Task: estimate the DFT-r2SCAN result for intermetallic Ti2Ta5 in I4/mmm.
Answer: unit cell dimension a 3.310 Å, cell length c 22.76 Å, crystallographic density D_x 13.33 g/cm^3, average nearest-neighbour interatomic distance 2.833 Å and closest atom–atom distance 2.821 Å

Task: estimate the DFT-PBEsol result for thorium iridium silicide (ThIrSi3) in I4mm.
Answer: computed electronic band gap 0.0 eV
In experiments on it, the band gap is 0 eV (tI10, a metal, no gap).

Q: What does DFT-PBEsol give for the (11-20) surface of FrYO2 in P63/mmc (7.1 Å film)?
A: The IP is 3.1 eV.

Q: What does DFT-HSE06 give for a neutral S-site vacancy (3-fold site) in indium sulfide (In5S8) in I-4m2 (26-site supercell, μ_S at the S-rich limit) (remark: doubtful: it includes the strain energy of another functional's geometry)?
A: The ΔE_f is -2.0 eV.